When SnS (orthorhombic, Pnma) is measured, the electron mass is 0.45 m_e (density-of-states). Within LMBJ, β-SnS is found to have a m_e* of 0.26 m_e.